Computed values

Calculations on an O vacancy decorated with NH near the interface of amorphous HfO₂ on amorphous InGa₃Zn₂O₈ (0.2 Å into the amorphous HfO2 from interface 1) with HSE (remark: one site in one model; the glass itself may hold the carrier; the passivant doesn't stay bonded at the defect; includes a wider rearrangement of the stack; this method missed its lab check) yield a transition level above valence band of amorphous InGa3Zn2O8 (+5/+4) of 1.88 eV and a transition level above valence band of amorphous InGa3Zn2O8 (+4/0) of 2.69 eV. With ωB97M-V//ωB97X-D3(BJ), we obtain for the gas-phase protolysis MoO2(NH2)Br + NH3 → MoO2(NH2)2 + HBr a Eckart tunneling factor at the highest transition state (100 °C) of 1, a Eckart tunneling factor at the highest transition state (200 °C) of 1, a Eckart tunneling factor at the highest transition state (300 °C) of 1 and a Eckart tunneling factor at the highest transition state (400 °C) of 1. Calculations on gaseous ZnCl(StBu) (name: (tert-butanethiolato)chlorozinc) with G0W0@ωB97X-D3(BJ)//ωB97X-D3(BJ) (remark: not checked against measurements) yield a binding energy of occupied level 2 (counted from the highest, with levels of like energy grouped) of 10.5 eV, a binding energy of occupied level 3 (counted from the highest, with levels of like energy grouped) of 11.5 eV, a binding energy of occupied level 4 (counted from the highest, with levels of like energy grouped) of 11.5 eV, a binding energy of occupied level 5 (counted from the highest, with levels of like energy grouped) of 11.6 eV, a binding energy of occupied level 6 (counted from the highest, with levels of like energy grouped) of 12.5 eV and a binding energy of occupied level 7 (counted from the highest, with levels of like energy grouped) of 13.0 eV. With HSE06-D3(BJ)//r2SCAN+rVV10, we obtain for the etch step Cl2(g) → Cl (on a further Ge) + Cl (on the site's own Ge and its neighbour Ge), with the surface's Ge-Ge and Ge-Ge (the named bond) parted (the first reaction of Cl2 near the Ge-Ge chain bond of (*Ge)(*GeH)2GeCl) on Ge(110), with one H on each top Ge atom (1.36 nm² cell) (remark: r2SCAN+rVV10 missed its lab check on barriers; another bond may react more easily) an activation barrier (from the adsorbed state) of 0.84 eV, a transition-state energy (relative to the separated reactants) of 0.58 eV, a reverse barrier of 1.24 eV and an overall barrier (largest rise from any state to a later one) of 0.84 eV.